First-principles data

With r2SCAN+rVV10, we obtain for a film of silver (111) on rubidium sulfide (111) a shortest distance across of 3.28 Å and an interface dipole of 1.73 eV.
Calculations on I4/mcm CuAl2(211) on F-43m TiPtSn(110) with r2SCAN+rVV10 yield a shortest distance across of 2.43 Å and an interface dipole of -0.0289 eV.
With r2SCAN+rVV10, we obtain for a film of vanadium nitride (100) on BaCu<sub>2</sub>Se<sub>2</sub> (100) a shortest distance across of 1.85 Å and an interface dipole of -0.869 eV.
With r2SCAN+rVV10, we obtain for Fm-3m Au(110) on Pm-3m BaSnO3(110), fit 2 a shortest distance across of 2.07 Å and an interface dipole of -0.174 eV.
Calculations on P-6m2 ZrTe(10-10) on I-42d CdSiAs2(101) with r2SCAN+rVV10 yield a shortest distance across of 2.68 Å and an interface dipole of 0.334 eV.
Calculations on a film of Hf<sub>5</sub>Ge<sub>3</sub> (10-10) on aluminum phosphide (110) with r2SCAN+rVV10 yield a shortest distance across of 2.58 Å and an interface dipole of -0.878 eV.
With r2SCAN+rVV10, we obtain for P-31m Ta2N(10-10) on Cmc21 Si2N2O(110) a shortest distance across of 2.27 Å and an interface dipole of -0.421 eV.
With r2SCAN+rVV10, we obtain for a film of molybdenum monocarbide (10-10) on tin dioxide (110) a shortest distance across of 1.38 Å and an interface dipole of -0.888 eV.
Calculations on a film of ruthenium (10-11) on Sr<sub>3</sub>P<sub>2</sub>O<sub>8</sub> (0001), fit 2 with r2SCAN+rVV10 yield a shortest distance across of 2.41 Å and an interface dipole of 3.38 eV.
Calculations on a film of magnesium fluoride (110) on trigonal silica (10-10), fit 2 with r2SCAN+rVV10 yield a shortest distance across of 1.61 Å.
With r2SCAN+rVV10, we obtain for a film of Ta<sub>3</sub>Al<sub>2</sub>C (100) on potassium chloride (100) a shortest distance across of 2.60 Å and an interface dipole of 2.27 eV.
Calculations on a film of Co<sub>2</sub>FeAl (110) on strontium hafnate (001), fit 2 with r2SCAN+rVV10 yield a shortest distance across of 1.91 Å and an interface dipole of 1.57 eV.